Calculated properties

compound & case & method & remark & nuclear quadrupole interaction constant C_Q(¹¹⁵In) [MHz] \\
\hline
InGaZnO4 (amorphous, quench rate = 3 K/ps) & In atom (bonded to 6 O; to 5 O without the defect; 2.86 Å from the defect) at interstitial H (charge -1; as a hydroxyl; nearest metals Zn at 2.5 Å, Ga at 2.7 Å, Ga at 2.8 Å, Zn at 2.8 Å and In at 2.9 Å) & LAK on r2SCAN geometries & such values missed their lab check, which had only other elements; a learned potential made the glass; metals trap two of the electrons, and in HSE06 such forms are almost never as stable as charge +1 & 66 \\